Simulation summary

formula	system	functional	remark	result
the reaction Al(C2H5)(Cp)* → Al(Cp)* + C2H5* on Al/Cu-terminated η2-CuAl(001) (axes b < c < a)	-	RPBE//rev-vdW-DF2	this method puts whole depositions too far uphill	ΔEr (each adsorbed species calculated separately) -0.61 eV
NH₃* → NH₂* + H* on Ir(111) precovered with 1.9 CH₂CHCH₂/nm²	1.03 nm² surface supercell	r2SCAN+rVV10//rev-vdW-DF2	not checked against measurements	ΔEr (each adsorbed species calculated separately) 0.18 eV
OH-terminated α-cristobalite SiO₂(101) with 4.9 OH nm⁻² as single silanols	reaction O-H* + O-Ta(NMe2)4* → (O)2Ta(NMe2)3* + HNMe2 (later ligand exchange; following O-H* + Ta(NMe2)5 → O-Ta(NMe2)4* + HNMe2; the grafted Ta is bonded to one O of the surface), 1.63 nm² surface cell	r2SCAN+rVV10	not checked against measurements	energy of the separated products relative to the initial state -0.23 eV; ΔE_rxn to the separated products at the best site found -0.31 eV; ΔE_rxn to the adsorbed products, prior to product desorption -0.78 eV; desorption energy of the gaseous byproduct 0.55 eV
elementary step Al(N(CH₃)₂)I2* → AlI₂* + N(CH₃)₂* on Al-terminated D0_23 ZrAl₃(110)	-	r2SCAN+rVV10//rev-vdW-DF2	this method puts whole depositions too far uphill	ΔEr (each adsorbed species calculated separately) -0.13 eV
the reaction AlH(N(CH3)2)* → AlH* + N(CH3)2* on Al-terminated NiAl(100)	-	r2SCAN+rVV10//rev-vdW-DF2	this method puts whole depositions too far uphill	ΔEr (each adsorbed species calculated separately) -0.20 eV
HCOOH* → COOH* + H* step on an Rh(111) slab with 2.5 Me-amd per nm² already adsorbed	1.57 nm² cell, Me-amd: N,N'-dimethylacetamidinate	RPBE//rev-vdW-DF2	not checked against measurements	ΔEr (each adsorbed species calculated separately) -0.18 eV
reaction HCOOH* → HCO* + OH* on Ru(10-15) precovered with 1.2 dmbd per nm²	1.69 nm² cell, dmbd: 2,3-dimethylbutadiene	optB88-vdW//rev-vdW-DF2	not checked against measurements; an adsorbed state may be short-lived	ΔEr (each adsorbed species calculated separately) -1.05 eV